DFT results

GGA-PBEsol run on Zn₅CdO₆ [Cm], V_Zn⁰ defect (site 2 of 5), 24-atom simulation cell (remark: doubtful: the moment doesn't fit the electron count, so bands are partly filled on this k-mesh) finished: total magnetization of the cell = 1.681 Bohr magnetons, largest single-site spin moment (m_max) = 0.298 Bohr magnetons
r²SCAN run on ordered Sr₀.₅Ca₀.₅Ga₂ [F-43m], V_Sr⁰ defect, 48-atom simulation cell finished: average outward breathing displacement of the defect's nearest neighbours = -0.063 Å, greatest distance moved by any host atom = 0.361 Å
r²SCAN run on Bi₄Rh₄Sr₃ [I-42m], Cu_Rh defect, 1 out of 12 finished: ΔE_sub = 0.6 eV
GGA-PBEsol run on ordered Hf₀.₅Zr₀.₅V₂ [F-43m], Zr_V⁰ defect, 24-atom cell, chemical potentials of the pure elements finished: defect formation energy = 0.6 eV
r²SCAN run on Na₂FrSbS₄ [I-42m], P_Sb defect, 1 out of 4 finished: calculated widest band gap in the vicinity of the Fermi level = 2.448 eV, calculated gap between the highest occupied and lowest unoccupied levels = 2.448 eV
optPBE-vdW run on GaTi₂N [P6₃/mmc], Nb_Ga defect, 1 out of 8 (remark: doubtful: it includes the strain energy of another functional's geometry) finished: ΔE_sub = 1.4 eV
r²SCAN run on FeRhPd [P4/nmm], (100) surface, 5.4 Å film finished: magnetic moment = 1.5 Bohr magnetons per atom
rSCAN run on SnGeSi10 [Pmm2], Pb substituting for Si (site 8 of 10), 1 in 20 (remark: doubtful: it includes the strain energy of another functional's geometry) finished: ΔE_sub = 1.1 eV
GGA-PBEsol run on B2 FeCo, Ir_Co defect, 1 out of 16 finished: ΔE_sub = 0.3 eV
optB88-vdW run on Ru2GeSi [P21], (100) surface, 9.5 Å film (remark: doubtful: it includes the strain energy of another functional's geometry) finished: surface formation energy = 1.9 J/m2
r²SCAN run on Y₈CP₃S₄ [R-3m], B_S defect (site 1 of 2), 1 out of 8 finished: a = 7.842 Å, lattice constant c = 19.24 Å, average distance from the impurity site to the 6 nearest atoms = 2.743 Å, volume change per atom = -0.093 %
HSE run on ordered PtS₀.₅Se₁.₅, P_Se defect (site 2 of 2) in a sheet, 1 out of 12 finished: calculated widest band gap in the vicinity of the Fermi level = 1.386 eV, calculated gap between the highest occupied and lowest unoccupied levels = 0.000 eV
DFT-LDA run on ordered VCl₁.₅Br₁.₅ [P-62m], Mg_V defect, 1 out of 6 finished: mean density of states in a window of roughly ±0.4 eV centred on E_F = 0.609 states/eV per atom, spin polarisation in the vicinity of the Fermi level = 86.07 %, total magnetization of the cell = 8.998 Bohr magnetons, largest single-site spin moment (m_max) = 1.855 Bohr magnetons
GGA-PBEsol run on ZnPt₄Fe [P4/mmm], (101) surface plane, 10.6 Å thick film finished: surface formation energy = 2.1 J/m2
HSE run on In₂Rh [Fm-3m], (311) surface plane, 11.4 Å thick film (remark: doubtful) finished: mean density of states in a window of roughly ±0.2 eV centred on E_F = 0.437 states/eV per atom
DSH run on SrPbTi2O6 [P-1], neutral Li interstitial, 40-atom cell (remark: doubtful) finished: total magnetization of the cell = 0.000 Bohr magnetons, largest single-site spin moment (m_max) = 0.079 Bohr magnetons
PET-MAD-S 1.6 (machine-learned potential) run on Al₉NbTi₂ [Immm] finished: lowest q = 0 optical phonon frequency ν_opt (minus sign if imaginary) = 172.7 cm⁻¹
HSE run on GaY₈Te₄S₃ [R-3m], Se_Te defect (site 1 of 2), 1 out of 8 finished: ΔE_sub = -0.7 eV
GGA-PBEsol run on SnZnSr [P6₃/mmc], Al_Zn defect, 1 out of 8 finished: mean density of states in a window of roughly ±0.4 eV centred on E_F = 0.357 states/eV per atom
r2SCAN+SOC run on Bi₂AuSr [P4/nmm] finished: mean density of states in a window of roughly ±0.2 eV centred on E_F = 0.553 states/eV per atom
GGA-PBEsol run on Sn₃Au₈Ba₃ [C2/m], Cu_Au defect (8-fold site), 4.17% Cu-doped finished: mean density of states in a window of roughly ±0.4 eV centred on E_F = 0.410 states/eV per atom
rev-vdW-DF2 run on SrTiO3 [R-3], (11-20) surface, 8.0 Å film (remark: doubtful: it includes the strain energy of another functional's geometry) finished: surface formation energy = 0.7 J/m2
r²SCAN run on Sc₅Sb₄S [I4/mmm], (001) surface plane, 14.2 Å thick film finished: surface formation energy = 0.6 J/m2
r²SCAN run on Zr₃Hf₂C₂N₃ [Cm] finished: mean density of states in a window of roughly ±0.4 eV centred on E_F = 0.224 states/eV per atom
WC run on Au₂RuZr [P4/mmm], Au_Zr⁰ defect, 32-atom simulation cell (remark: doubtful) finished: mean density of states in a window of roughly ±0.4 eV centred on E_F = 0.433 states/eV per atom
HSE run on ceria (CeO₂) [Fm-3m] finished: heat of formation = -3.7 eV atom⁻¹; vs experiment: formation enthalpy -1088.7 kJ/mol (cerianite, 298.15 K)
r2SCAN+rVV10 run on Mn₂B [Fddd], (010) surface plane, 3.5 Å thick film finished: mean density of states in a window of roughly ±0.2 eV centred on E_F = 0.556 states/eV per atom, spin polarisation in the vicinity of the Fermi level = 5.30 %, largest single-site spin moment (m_max) = 3.360 Bohr magnetons
WC run on NiPd [C2/m], (001) surface plane, 8.6 Å thick film finished: work function φ = 4.9 eV
GGA-PBEsol run on SrFe2ZrO6 [Pmn21], (110) surface, 8.8 Å film (remark: not the ground state) finished: magnetic moment = 0.8 Bohr magnetons per atom
GGA-PBEsol run on Co3Cu2 [Cm], Zn substituting for Cu (next to 10 Co and 2 Cu), 1 in 12 finished: mean density of states in a window of roughly ±0.4 eV centred on E_F = 1.028 states/eV per atom, spin polarisation in the vicinity of the Fermi level = -60.14 %, total magnetization of the cell = 27.43 Bohr magnetons, largest single-site spin moment (m_max) = 1.584 Bohr magnetons
GGA-PBEsol run on Cr₂YbSi₂ [I4/mmm], (100) surface plane, 3.7 Å thick film finished: calculated bandgap = 0.0 eV
r²SCAN run on AgNaC₂ [P4/mmm] finished: a = 3.712 Å, lattice constant c = 5.306 Å